Computed values

Compound; Method; Remark; ΔE for adatom–surface atom exchange [eV]
a single Pt adatom on Cu(110); r2SCAN+rVV10; -; -0.313
Re adatom on Rh(100); r2SCAN+rVV10; "the adatom is metastable, as it's lower once it enters or rearranges the surface; the program warned about an electronic state"; -0.930
Ni adatom on Mo(211); r2SCAN+rVV10; "the program warned about an electronic state; the slab's magnetism may be an artefact"; 0.879
Zr adatom on Au(111); r2SCAN+rVV10; the adatom is metastable, as it's lower once it enters or rearranges the surface; -2.326
lone Ir atom adsorbed on Al(111) with both in-plane lattice constants expanded by 3%; r2SCAN+rVV10; "the adatom is metastable, as it's lower once it enters or rearranges the surface; it's partly embedded in the top layer"; -1.605
Al adatom on Ir(110); PBEsol; -; 0.349